With r2SCAN ΔSCF on r2SCAN+rVV10 geometries, we obtain for an N atom (bonded to 2 C and Zr, and to Si of the surface) of intact adsorbed ZrCp(NMe2)3 on amorphous Si3N4 with 4.3 NH2 and 4.3 NH per nm² (coverage 0.86 per nm²) (remark: not checked against measurements; one small patch, and a learned potential made the glass; the surface is metastable, as it has a lower form; partly dissociated, with a bond stretched by over 18%; a bond of the surface opens) a core-level N 1s binding-energy shift (relative to N bonded to 2 C and Zr in gaseous ZrCp(NMe2)3, a mean over 3 such atoms) of 0.66 eV, an initial-state part of the N 1s shift (relative to N bonded to 2 C and Zr in gaseous ZrCp(NMe2)3, a mean over 3 such atoms) of 1.46 eV and a final-state (screening) part of the N 1s shift (relative to N bonded to 2 C and Zr in gaseous ZrCp(NMe2)3, a mean over 3 such atoms) of -0.80 eV.
Calculations on the recoil ejection of H from the surface of HCl-modified H:Si(100)-(2×1) (1.7 added HCl/nm², originally one H per dimer atom) (H atom 0.56 Å below the topmost atom, with 1 H-Si bond to the surface, recoil along the outward surface normal, 1.18 nm² cell, 0 K) with r2SCAN molecular dynamics (remark: this method missed its lab check on differences between elements' cohesive energies) yield a threshold recoil energy of 3.60 eV and a ratio of the threshold recoil energy to the frozen-atom removal energy of 1.03.
With TASK, we obtain for the oxygen vacancy with an added fluorine atom near the interface of SiO₂ deposited on the polar faces of Al₀.₂₅Ga₀.₇₅N (1.0 Å inside a-SiO₂, from interface 1, the metal face (0001) of Al₀.₂₅Ga₀.₇₅N against SiO₂) (remark: one site in one model; a metastable level in HSE06; the same calculation in HSE06 missed its lab check) a transition level above valence band of Al0.25Ga0.75N (+1/0) of 3.23 eV and a transition level above valence band of Al0.25Ga0.75N (0/-1) of 3.17 eV.
Calculations on COOH on Rh(211) with 1.7 preadsorbed MeCp ligands per nm² (surface cell area 1.78 nm²) with optB88-vdW//rev-vdW-DF2 (remark: the same calculation in rev-vdW-DF2 missed its lab check on clean surfaces; the layer has a lower arrangement that the search missed; the clean surface's cell may differ in width) yield a change in adsorption energy from the clean surface (positive if weaker) of -0.16 eV.
Calculations on an O atom (neighbours Ga at 1.84 Å (which has 4 O), Ga at 1.85 Å (4 O), Ga at 2.01 Å (5 O)) in amorphous Ga-Zn oxide (Ga:Zn = 1:1) (defect-free, quenched sample 2, 1 eV broadening, energy scale calibrated to ZnO's measured peak) with r2SCAN with a full core hole (remark: not checked against measurements; a learned potential made the glass) yield a peak cross-section of the O K-edge absorption (the only peak) of 1.41 Mb.
Calculations on a-Ti₆₀Al₁₅N₂₅ (quenched from the melt) with DFT-PBEsol (remark: a learned potential made the glass) yield a density of 4.49 g/cm³.
With ωB97M-V//r2SCAN+rVV10, we obtain for the reaction SiHCl3(g) + H* → SiHCl2* + HCl(g) (exchange with a surface group; the molecule's Si atom gives one of its own H atoms to the leaving group, and takes the surface's) at a surface Sn atom next to Ge on H-terminated Ge(001)-(2×1) (2.56 nm² surface cell) (remark: not checked against measurements) an adsorption energy before reaction (negative if bound) of -0.39 eV, a reaction energy (from the separated reactants to the separated products) of 0.36 eV, a reaction energy (from the separated reactants to the adsorbed products, before desorption) of 0.22 eV and a desorption energy of the gaseous product of 0.14 eV.
Calculations on an Si2N• center near the Si₃N₄/Si(001) interface (0.0 Å into the Si from interface 2, total charge -1, reaction: N-H + H in a bond of the channel → bare N + H2) with DFT-HSE06 (remark: one path at one site in one model; the bonds that change differ from those named; not checked against measurements) yield a forward barrier of 1.29 eV.
With PBEsol on HSE06 geometries, we obtain for the Li–Mn complex (Liᵢ–Mn_Ga) in alpha-gallium nitride (charge 0, spin 5/2, about Cs symmetry, nucleus: Ga with 4 N at 1.90 to 2.02 Å and 1 Li at 2.33 Å, 3.42 Å from the atom with the most spin, mean of 2 alike) a quadrupole coupling eQVzz/h of ⁶⁹Ga of 23.6 MHz and a net spin on the atom (in its Voronoi cell) of 0.012 electrons.
With DFT-r2SCAN, we obtain for a Bi substitutional on Zr (Bi_Zr) in ZrN (zirconium nitride) (space group Fm3̄m) (chemical potentials bounded by the elemental phases or spontaneous vacancy formation, competing compounds not considered) (remark: not checked against measurements) a solution energy (Zr-rich, Bi from bulk Bi) of 7.26 eV and a solution energy (N-rich, Bi from bulk Bi) of 5.05 eV.
With HSE06 ΔSCF on r2SCAN+rVV10 geometries, we obtain for a surface Zr atom (bonded to H and 6 O; 1.2 Å below the adsorbate-free surface's top heavy atom) beside intact adsorbed Si2H6 on OH-terminated m-ZrO₂(1̄11) (4.5 bridging OH nm⁻²) (areal coverage of 0.75 per square nanometer) (remark: its lab check passed, but had no case like this; a bond of the surface opens; less sure for a transition metal in a compound) a core-level Zr 3d5/2 binding-energy shift (relative to the substrate's own line) of 0.04 eV.
Calculations on one Xe atom in hydrogenated amorphous silicon, with 10% H (modelled as H12Si108) (at one cell's bottleneck, in a ring of 11 Si atoms, centred 2.19 Å from the nearest atom of the undisturbed glass, closest contact Xe to Si 2.90 Å, at the transition state) with r2SCAN+rVV10 (remark: a learned potential made the glass; bonds of the glass change; a lower path may be missing) yield a Bader charge of Xe of -0.05 e, a largest displacement of an atom of the glass of 1.23 Å and a strain energy of the glass of 3.24 eV.
Calculations on a C atom (in C4H10AlO; bonded to 3 H and C; one of 2 alike) of the adsorbed product of the step AlMe2(OiPr) → AlMe(OiPr)* + Me* on uncovered (111) face of platinum (areal coverage of 0.94 per square nanometer) with PBEsol ΔSCF on r2SCAN+rVV10 geometries (remark: not checked against measurements; the program warned about the relaxation's electronic state; the product may have lower forms) yield a core-level C 1s binding-energy shift (relative to C bonded to 3 H and C in gaseous AlMe2(OiPr), after adding the adsorbate-free surface's work function) of -0.56 eV.
With DFT-r2SCAN, we obtain for the vacancy–vacancy complex (V_P–V_Ga) in zinc-blende gallium phosphide (charge -2, atom: P with 3 Ga at 2.31 to 2.32 Å, 2.1 Å from the defect) a Bader charge of P (ground state) of -0.70 e and a change in the Bader charge of P (from the perfect crystal) of 0.10 e.
With DFT-r2SCAN, we obtain for an O atom (bonded to 2 In and 2 Zn; 3.07 Å from the defect) at an O vacancy (charge +2; the missing O was bonded to 3 In and 1 Zn; nearest metals Zn at 2.0 Å, In at 2.2 Å, In at 2.6 Å, Zn at 2.8 Å and In at 3.2 Å) in amorphous In-Ga-Zn-O (In:Ga:Zn = 2:1:2) (remark: such values missed their lab check; a learned potential made the glass) a quadrupole coupling C_Q of ¹⁷O of 2.09 MHz and a field-gradient asymmetry η of 0.25.
With r2SCAN+rVV10//rev-vdW-DF2, we obtain for the reaction Co(EtCp)2(g) + 28/3 O3(g) → Co(s) + 14 CO2(g) + 9 H2(g) (remark: this method missed its lab check, putting depositions too far uphill) an electronic reaction energy of -70.16 eV, a reaction free energy with each gas at 1 bar (200 °C) of -78.86 eV, a reaction free energy with each gas at 1 bar (300 °C) of -80.42 eV and a reaction free energy with each gas at 1 bar (400 °C) of -81.99 eV.
Calculations on *WF₆ + *Al → *WF₅ + *AlF on W(110) with optB88-vdW//rev-vdW-DF2 (remark: this method puts whole depositions too far uphill; an adsorbed state has a lower form, perhaps behind a barrier) yield a reaction energy (each species adsorbed separately) of -2.67 eV.
With PBE0-D3(BJ)//ωB97X-D3(BJ), we obtain for the pre-reactive complex of the abstraction Zn(C₂H₅)₂ + O → Zn(C₂H₄)(C₂H₅) + OH in the gas phase (2S+1 = 3) (remark: not checked against measurements) an enthalpy at 298 K relative to the separated reactants of -121.8 kJ/mol.
Calculations on the Te–Ga complex (Te_As–Ga_As) in zinc-blende gallium arsenide (minimum-energy configuration at every charge state) with DFT-r2SCAN yield a lowest principal value of the elastic dipole (positive if it expands the crystal) (charge -1, Fermi level at the valence band top) of 7.7 eV, a middle principal value of the elastic dipole (positive if it expands the crystal) (charge -1, Fermi level at the valence band top) of 7.9 eV and a highest principal value of the elastic dipole (positive if it expands the crystal) (charge -1, Fermi level at the valence band top) of 8.1 eV.
With DFT-r2SCAN, we obtain for Mg on In's site next to Sn on In's site in bixbyite In2O3 (space group Ia-3) (in its lowest form at each charge) (remark: the supercell may bias an open shell's anisotropy; not checked against measurements) a lowest principal value of the elastic dipole (positive if it expands the crystal) (charge +1, Fermi level at the valence band top) of -10.4 eV, a middle principal value of the elastic dipole (positive if it expands the crystal) (charge +1, Fermi level at the valence band top) of -6.3 eV and a highest principal value of the elastic dipole (positive if it expands the crystal) (charge +1, Fermi level at the valence band top) of -4.2 eV.
Calculations on TiF₄* → TiF₃* + F* on Si/Ti-terminated Ti₅Si₃(0001) with rev-vdW-DF2 (remark: this method puts whole depositions too far uphill; the program warned about an electronic state) yield a reaction energy (each species adsorbed separately) of -1.25 eV.
Calculations on an O atom (in C9H21O3Ti; bonded to C and Ti, and to Al of the surface; one of 2 alike) of the adsorbed product of the step O-H* + Ti(OiPr)4 → O-Ti(OiPr)3* + iPrOH on α-Al₂O₃(0001) with mixed termination after chlorination, 5.1 terminal Cl and 5.1 bridging OH per square nanometre (areal coverage of 0.73 per square nanometer) with PBEsol ΔSCF on r2SCAN+rVV10 geometries (remark: not checked against measurements; the product may have lower forms) yield a core-level O 1s binding-energy shift (relative to O bonded to C and Ti in gaseous Ti(OiPr)4) of 2.26 eV.
With DFT-r2SCAN, we obtain for the F-for-O substitution in amorphous Ga-Zn oxide with 5 Ga to every 1 Zn (remark: a learned potential made the glass; not checked against measurements) a standard deviation over sites of the Fermi level, counted upwards from the conduction band minimum, at which the ion takes two electrons and parts into a neutral O vacancy and a distant ion (charge +1) of 0.30 eV.
Calculations on the aqueous cleavage of the Si-O bond of Si(CH3)3-OH (a cluster model of a low-k organosilicate) by water (3 further explicit waters, in pure water, direct path with no adduct) with ωB97M-V/SMD//B3LYP-D4 (remark: this method missed its lab check) yield a Gibbs energy barrier at 25 °C (largest rise from the reactants or any minimum reached first) of 155.2 kJ/mol and a log10 of the Eyring rate per bond in s⁻¹ (25 °C, in pure water) of -14.4.
Calculations on a single Si adatom on monolayer MoTe₂ with DFT-PBEsol (remark: the same calculation in r2SCAN+rVV10 missed its lab check on barriers; assumes that the spin changes freely along the path; functionals disagree on its spin) yield a hopping diffusion barrier in the easiest direction of 0.109 eV.
Calculations on the recoil ejection of TiO3 from the surface of initially bare TiN(100), then modified (N replaced by O: 8.4 per nm²) (kick along the outward normal to the group TiO3 as a whole with ligands that it shared with its neighbours, which has 2 Ti-N and 12 O-Ti bonds to the surface and whose Ti lies 0.36 Å below the highest atom, 0.71 nm² cell at 0 K, one trajectory after a recoil of 23.21 eV, the departing fragment being the kicked atoms with any ligands that hung on them, less any that have broken away) with r2SCAN molecular dynamics yield a force pulling the departing fragment back (at 80.59 fs) of 3.29 eV/Å, a force pulling the departing fragment back (at 104.56 fs) of 3.71 eV/Å, a force pulling the departing fragment back (at 167.63 fs) of 0.34 eV/Å, a force pulling the departing fragment back (at 170.15 fs) of 0.29 eV/Å and a force pulling the departing fragment back (at 199.08 fs) of 0.23 eV/Å.
With r2SCAN+rVV10, we obtain for interstitial Si in Mg3CdTe4 (space group P-43m) (an ordered alloy) (remark: the spin is unsure; a lower state may be missing) a local moment on the Si atom (charge -1, in its PAW sphere) of 0.18 μB.
Calculations on the gas-phase adduct of RuCl₂(CO)₃ with N₂H₄ preceding protonolysis to Ru(NH₂NH)Cl(CO)₃ and HCl (singlet spin state) with r2SCAN-D4//ωB97X-D3(BJ) (remark: not checked against measurements) yield an enthalpy at 298 K relative to the separated reactants of -171.4 kJ/mol.
With DFT-r2SCAN, we obtain for a freestanding 1.86 nm (100) film of ScAl (space group Pm3̄m) (11 atomic planes, top and bottom surfaces terminated by aluminum) a density of states at the Fermi level of 0.383 states/(eV atom).
Calculations on an ordered monolayer of the amine C12H27N (R-NH2 → RNH2*, R = dodecyl) on clean Al(111) single-crystal surface (4.84 molecules/nm², 1 per cell) with rev-vdW-DF2 (remark: this kind of calculation missed its lab check; such changes were mostly too negative; a thicker slab binds a little more weakly; its size may be too small, as electrons can leak through the layer) yield a change in work function on coating of -2.65 eV.
Calculations on the band of the symmetric C-H stretch of CH3 bonded to N (6 modes per cell) at the reacting site before the step O-Mo(NMe2)3* → O-MoH(NMe2)2* + MeN=CH2 (earlier: Mo(NMe2)4 binds at O-H and loses NMe2 as HNMe2) on α-cristobalite SiO2(101) with 4.9 single silanols per nm² (1.6 nm² cell) with DFT-PBEsol yield a mean length of the stretching bonds of 1.109 Å.
With HSE06 on r2SCAN+rVV10 geometries, we obtain for a bilayer of ZrSSe (Se-Zr-S from the bottom) on ZrS2 in AbC BaC stacking (sites lettered from the bottom, anions in capitals, strained to a common lattice) (remark: not checked against measurements) a valence band maximum relative to the vacuum above (at Γ) of -6.383 eV, a share of the valence band maximum on layer 1 from the bottom of 0.00 %, a share of the valence band maximum on layer 2 from the bottom of 100 %, a conduction band minimum relative to the vacuum above (at M) of -5.061 eV, a share of the conduction band minimum on layer 1 from the bottom of 89 % and a share of the conduction band minimum on layer 2 from the bottom of 11 %.